First-principles data

We ran PBE on PbCdSe₂ (space group #115) and found that its electron effective mass is 0.31 m0.

We ran PBEsol on α-BeSO₄ (+2.4% biaxial strain in (001), no Poisson relaxation) and found that its electron effective mass is 0.62 m0.

We ran PBEsol on AlB₂N₃ (space group #36) and found that its electron effective mass is 0.46 m0.

We ran PBEsol on α-CoNaO₂ ((0001) in-plane biaxial strain of +0.5%) and found that its electron effective mass is 1.15 m0.